## Zr2IrAl3 in P6_3/mmc, No. 194, 193Ir Mössbauer spectrum
DFT (r2SCAN) results
nuclear quadrupole splitting of Ir: 1.29 mm/s
Ir-site Vzz: 8.36 ×10²¹ V/m²
EFG asymmetry parameter η at the Ir site: 0.00

## Sr2Rh3IrSn4 in P-4m2, No. 115, 193Ir Mössbauer spectrum
DFT (r2SCAN) results
nuclear quadrupole splitting of Ir: 1.11 mm/s
Ir-site Vzz: 7.17 ×10²¹ V/m²
EFG asymmetry parameter η at the Ir site: 0.00

## monoclinic HfO2, Zr_Hf defect
r2SCAN with HSE06 band edges results
remark: further charges may be stable
(0/-1) acceptor level below the conduction band: 0.29 eV
(-1/-2) double acceptor level below the conduction band: 0.05 eV

## BaZnSi in P6_3/mmc, No. 194, electrons as charge carriers
HSE06+SOC results
absolute Seebeck coefficient S(T = 600 K) at doping level N = 1e+18 cm⁻³: 0 uV/K

## amorphous Ti0.9Tb0.1O1.95 on 4H-SiC
DFT (r2SCAN) results
remark: a learned potential made the glass
density ρ of the insulating film: 3.767 g/cm³
insulator ε∞: 4.445

## K2ScCrS4 in P2/m, No. 10
r2SCAN+SOC results
orbital magnetic moment of chromium with spins along [0.35 0 1]: -0.018 μ_B
Cr orbital magnetic moment (spin quantization axis along b): -0.017 μ_B

## K4B10O15(OH)4 in C2/c, No. 15, Pm_K defect, 8f position, fractional coordinates 0.22, 0.39, 0.35, synthesis conditions most favouring the defect
r2SCAN with HSE06 band edges results
defect formation energy at the valence band maximum (q = +1): 0.92 eV

## MgHgSn2As4 in I-4, No. 82
r2SCAN+rVV10 results
Hg-site Vzz: 2.95 ×10²¹ V/m²
EFG asymmetry parameter η at the Hg site: 0.00